Computed values

r2SCAN gives hexagonal Bi1 C2 Sb1 Sc4 in P-6m2 an enthalpy of formation of -0.83 eV atom⁻¹.

r2SCAN gives GdLuS3 in Cmcm a G of 30.4 GPa, a Young's modulus E of 81.4 GPa, a Poisson's ratio σ of 0.34, a density of 6.39 g/cc, a K of 83.2 GPa and an A_U of 3.5.

r2SCAN predicts that Hf3Zr2In2 in C2/m has a bulk modulus of 105 GPa.

r2SCAN gives BiGaIr2S6 in P21/m a rate of change of the band gap with pressure of 13.3 meV/GPa, a calculated ∂E_g/∂(ln V) of -0.76 eV and a K of 57.2 GPa.

r2SCAN+rVV10 gives Zr5P2Se4 in R-3m a N(E_F) of 0.27 per eV per atom.

r2SCAN+rVV10 gives monoclinic Ca2 Mg1 Pb1 Te4 in P2/m an energy offset between the first and second valence bands of 0.18 eV.

r2SCAN predicts that Sc2VAl3 in R-3m has a G of 72.5 GPa, a Young's modulus E of 173 GPa, a Poisson's ratio σ of 0.20, a density of 3.38 g/cc, a K of 94.9 GPa and an A_U of 0.12.

r2SCAN+rVV10 predicts that EuGe2I6 in C2/m has a n(Eu 5d) per atom summed over filled states of 1.4, a n(Eu 4f) per atom summed over filled states of 7.0, a mean energy of the filled europium 4f states measured from the valence band edge of -0.12 eV, a n(Ge 4s) per atom summed over filled states of 2.0, a mean energy of the filled germanium 4s states measured from the valence band edge of -8.39 eV and a n(Ge 4p) per atom summed over filled states of 1.8.